Computed values

HISS run on La2AgCu in P4/mmm, (110) surface, 7.9 Å film finished: work function = 2.97 eV
HSE03 run on Pb4SnSTe4 in Cm finished: calculated smallest direct gap = 0.671 eV
PBEsol run on SrYCuSe3(001) surface in P21/m, 8.7-Å-thick slab finished: surface energy = 0.41 J/m²
GW (G0W0@r2SCAN) run on Sc2O2ClBr in Pmm2, two-dimensional (2D) nanosheet, 1-layer finished: calculated smallest direct gap = 7.177 eV
PBEsol run on La6Co2Pd(11-20) surface in P-31m, 7.0-Å-thick slab finished: density of states within about 0.2 eV of the Fermi level = 1.405 states/eV per atom
r²SCAN run on rock salt HfN in Fm-3m, Li_Hf center, x_Li = 12.5% finished: density of states within about 0.4 eV of the Fermi level = 0.205 states/eV per atom
r²SCAN run on KNa2YBr3Cl3 in P1 finished: energy of mixing from KNa2YCl6 and KNa2YBr6 in the R3 structure = 2.045 meV/atom
PBEsol run on MnCo2Sn in Fm-3m, Pd_Mn center, substituted fraction x = 1/8 finished: substitution energy = 0.44 eV
PBEsol run on Ba2CdAsBi(100) surface in Cmc21, 7.1-Å-thick slab finished: electron affinity = 3.27 eV
r2SCAN+SOC run on Sc6P3As2Sb in P-1, Mg_Sc center (next to 2 As, 3 P and 1 Sb), substituted fraction x = 1/18 finished: density of states within about 0.4 eV of the Fermi level = 0.166 states/eV per atom
r²SCAN run on Sn5Se5S in C2/m finished: volume = 27.0 Å³ per atom
PBEsol run on Sc4AgAl3 in Pmmm, Al_Sc× center (next to 4 Ag and 4 Al), 32-atom supercell, referenced to the pure elements finished: formation energy = 0.57 eV
HSE06 run on InGaAs2(010) surface in Pmc21, 7.2-Å-thick slab finished: calculated smallest direct gap = 1.674 eV; vs measured: Ga0.5In0.5As (alloy, F-43m): band gap 0.72 eV (polycrystal, 300 K, direct, n = 5e16 to 2.5e18 cm-3, photoconductivity)
PBEsol+DMFT run on Sr2TiRuO6 in Fm-3m, V_Ru× center, 40 atoms per supercell finished: largest lasting moment of a d shell in the paramagnet = 2.161 μB, largest instantaneous moment of a d shell = 2.527 μB
r²SCAN run on MnFePd3Ni3 in P4mm finished: volume = 12.9 Å³ per atom
r²SCAN run on Mg3IrAu2 in P4/mmm finished: volume = 16.5 Å³ per atom
r²SCAN run on Cd2SnPbP4 in I-4 finished: volume = 26.3 Å³ per atom
PET-OMAD-S (machine-learned potential) run on SnC in R-3m, Li_Sn center, substituted fraction x = 1/14 finished: substitution energy = 0.05 eV
PBEsol run on In8P4As3Sb in P3m1, Ge_As center (site 3 of 3), substituted fraction x = 1/9 finished: substitution energy = 1.01 eV
PBEsol run on Ga2AsSb(010) surface in Pmn21, 16.7-Å-thick slab finished: surface energy = 0.55 J/m²
r²SCAN run on Al4N2PAs in P3m1, (11-20) surface, 8.8 Å film finished: surface energy = 0.23 J/m²
MS0 run on Si15C in Cmm2, C_i× center, supercell size: 32 atoms, chemical potential limit: Si-rich (remark: doubtful: it includes the strain energy of another functional's geometry) finished: formation energy = 1.28 eV
HSE06 run on PtNi3(100) surface in I4/mmm, 5.4-Å-thick slab (remark: doubtful: the cells may be in different spin or electronic states, so their differences needn't come from the stated change) finished: density of states within about 0.2 eV of the Fermi level = 0.265 states/eV per atom, spin polarisation near the Fermi level = -10.77 %, largest spin moment on one atom = 1.326 μB
r²SCAN run on Ti2Rh2ZnCu in C2/m finished: density of states within about 0.4 eV of the Fermi level = 0.611 states/eV per atom